With optB88-vdW//rev-vdW-DF2, we obtain for Mo(PF3)6(g) + (8/3) SiH3Cl(g) ⟶ MoSi2(s) + (2/3) SiCl4(g) + 6 PF3(g) + 4 H2(g) (remark: this method missed its lab check, putting depositions too far uphill) an electronic reaction energy of 1.71 eV, a reaction free energy with each gas at 1 bar (200 °C) of -3.59 eV, a reaction free energy with each gas at 1 bar (300 °C) of -4.57 eV and a reaction free energy with each gas at 1 bar (400 °C) of -5.55 eV.